Simulation summary

HSE gives Cl on C's site next to Sc on Si's site in 4H-SiC (space group P63mc) (4H polytype, charge -1, spin 1/2, on the hexagonal site of C and the quasi-cubic site of Si, about C1 symmetry, nucleus: Sc with 3 C at 2.06 to 2.14 Å and 1 Cl at 2.33 Å, part of the defect, 3.7 Å from the atom with the most spin) a net spin within the atom's Voronoi cell of 0.007 electrons and a d contribution to the site's PAW-sphere spin magnetisation of 0.005 electrons.
DD-PBE0 on HSE06 geometries predicts that the tungsten–vacancy complex (W_Hf–V_O) in monoclinic HfO2 (charge -1, spin 3/2, on the O site with 3 Hf at a mean 2.08 Å, about C1 symmetry, nucleus: Hf with 7 O at 2.05 to 2.25 Å, 3.31 Å from the atom with the most spin) has a net spin within the atom's Voronoi cell of 0.015 electrons.